[DFT (PBEsol)] Ti₂SnPb₃O₉ [Cmmm]: reciprocal of the direction-averaged inverse hole effective mass = 0.491 mₑ